Computed values

* Pd2SrGe2(001) surface in I4/mmm, sites: 2: RPA, on RPBE's structures RPA adsorption energy of H -0.21 eV, E_ads^RPA(CO) -0.61 eV, adsorption energy difference (H minus CO) in the random phase approximation 0.40 eV
* ordered In0.25Al0.75Sb in Pmn21: r²SCAN+rVV10 crystallographic density Dx 4.66 g/cc, decomposition energy (negative if stable) 8 meV atom⁻¹, cohesive energy 3.35 eV atom⁻¹
* ordered CoSb2.25As0.75(10-11) surface in R-3: r2SCAN (remark: on (10−11), next to As and Co) r²SCAN barrier height Eb for dissociative chemisorption of gaseous H2 0.44 eV, r2SCAN activation energy for dissociation of adsorbed H2 0.90 eV, r2SCAN TS energy for H2 dissociation relative to the gas-phase molecule and clean surface 0.44 eV, r2SCAN energy of H2 fragments coadsorbed on neighboring sites -0.18 eV
* CuAc2O4 in I4/mmm: r2SCAN bulk modulus 139 GPa
* ScCsSe2(01-12) surface in R3m: r2SCAN γ_surf 0.32 J m-2
* In3AgAs2S2 in P-4m2: HSE06+D3 computed minimum direct band gap 0.79 eV, bandgap calculated with spin–orbit coupling (SOC) 0.73 eV, crystallographic density Dx 5.42 g/cc, decomposition energy (negative if stable) 43 meV atom⁻¹
* Lu2OsAl3 in P63/mmc, (10-10) surface: r2SCAN γ_surf 1.51 J m-2
* ordered AlAs0.5P0.5 in P3m1: r2SCAN formation enthalpy -0.67 eV atom⁻¹
* SnRu4Ti2Ge in P4/mmm: r2SCAN shear modulus 128 GPa, elastic modulus (E) 325 GPa
* AgYCa2AsBr5 in P-3m1: HSE06 computed band gap Eg 2.29 eV
* Ni2YSi2(001) surface in I4/mmm, no spin: r2SCAN γ_surf 1.88 J m-2
* MoZnCaO5 in C2/m: r²SCANh computed band gap Eg 3.86 eV
* GeSiSe3 in P21/c: r²SCAN+D4 bulk modulus 22 GPa
* Y3CsTe4 in R3m: r²SCAN+rVV10 magnetization M 0.00 Bohr magnetons per atom
* B4As3P(103) surface in I-42m: r2SCAN γ_surf 1.89 J m-2
* Pt2Rh in I4/mmm: r²SCAN+rVV10 average volume per atom 14.8 Å3/atom
* NaSnN in P63mc: r²SCAN+rVV10 computed band gap Eg 1.39 eV
* GaLa3Te2 in Fddd: r²SCAN+rVV10 crystallographic density Dx 6.19 g/cc, decomposition energy (negative if stable) 33 meV atom⁻¹, cohesive energy 4.91 eV atom⁻¹, D(EF) 0.35 per eV per atom
* SnSc2Te in I41/amd: r²SCAN+rVV10 shear modulus 38 GPa, elastic modulus (E) 95 GPa
* Au3BaCs in Pmma: r2SCAN crystallographic density Dx 8.82 g/cc, decomposition energy (negative if stable) 30 meV atom⁻¹, cohesive energy 3.19 eV atom⁻¹, D(EF) 0.21 per eV per atom
* Ta2ZrN4(001) surface in Cmcm: r2SCAN γ_surf 1.56 J m-2
* BiSbO2F2 in Pnma: r²SCAN+rVV10 crystallographic density Dx 7.76 g/cc, decomposition energy (negative if stable) 42 meV atom⁻¹, cohesive energy 4.10 eV atom⁻¹
* B6TeO12 in R-3: r2SCAN magnetization M 0.00 Bohr magnetons per atom
* Sn2HgGe12As2 in P-3m1: r²SCAN+rVV10 computed band gap Eg 0.00 eV
* Zn3AsTe2 in P1: r²SCAN+rVV10 bulk modulus 53 GPa
* ThCeO4(01-13) surface in P-3m1: r²SCAN+rVV10 (remark: may be polar) γ_surf 1.30 J m-2
* Ba3HfO6 in P2/m: a fit to the RPA's screening (on r²SCAN's bands) screening parameter 1.36 Å⁻¹
* Y3ThN3F2 in R3m: r2SCAN average volume per atom 14.8 Å3/atom
* Hf11Sc3C13 in R3m: r2SCAN average volume per atom 13.1 Å3/atom
* Ti5O4(110) surface in I4/m: r2SCAN work function Φ 2.76 eV
* Pd2ZrY in Amm2: r2SCAN bulk modulus 112 GPa
* Zr2AuAg3Ca2O8 in P2: r2SCAN bulk modulus 110 GPa